## Fe6InGaB (space group P-6)
PBEsol results
energy of mixing from Fe6Ga2B and Fe6In2B in the P-62m structure: 18.35 meV/atom
shear modulus (Hill average): 58.07 GPa
Young's modulus (Hill average): 154.8 GPa
highest zone-centre vibration of the computed cell: 607.8 cm⁻¹
Poisson's ratio (Hill average): 0.333
longitudinal speed of sound in a polycrystal: 5.311 km/s